Task: estimate the LDA result for the (10-10) surface plane of trigonal Pb3Sn3S2Se4 (P-3m1, #164) (7.3 Å thick).
Answer: electron affinity 4.5 eV

Q: What does r²SCAN+D3(BJ) give for LiH3SO (C2/m)?
A: The hole mass (harmonic mean over directions) is 1.547 m_e.

Q: What does PBEsol give for orthorhombic Mn3B2O6 (Pnnm, #58) (remark: not the ground state)?
A: The calculated widest gap near the Fermi level is 0.736 eV and the calculated gap between filled and empty levels is 0.736 eV.

Task: estimate the PBEsol result for a N-for-O substitution (N_O) (site 2 of 3) in tetragonal KLaTi2O6 (P4/mmm, #123) (x_N = 16.7%).
Answer: net spin moment of the cell 1 μB and largest spin moment on one atom 0.477 μB